DFT results

According to r2SCAN+rVV10, orthorhombic TlPbPSe4 in Pna21, no. 33 has an energy separation between the two highest valence bands of 0.00 eV.
According to r2SCAN+rVV10, monoclinic NaCa2YBr8 in P2/m, no. 10 has an energy separation between the two highest valence bands of 0.03 eV.
According to DFT (r2SCAN), orthorhombic Nd3Si2O8Cl in Pnma, no. 62 has an energy separation between the two highest valence bands of 0.00 eV.
At the DFT (r2SCAN) level, hexagonal Sr2(NO3)(OH)3 in P-62m, no. 189 shows an energy separation between the two highest valence bands of 0.00 eV.
At the r2SCAN+rVV10 level, wurtzite CdTe in P63mc shows an energy separation between the two highest valence bands of 0.00 eV.
According to r2SCAN+rVV10, monoclinic KNaZrSe3 in C2/c, no. 15 has an energy separation between the two highest valence bands of 0.01 eV.
At the DFT (r2SCAN) level, NaVTeO6 in P-31c shows an energy separation between the two highest valence bands of 0.00 eV.
According to DFT (r2SCAN), Na3Ag5F8 in R-3m has an energy separation between the two highest valence bands of 0.00 eV.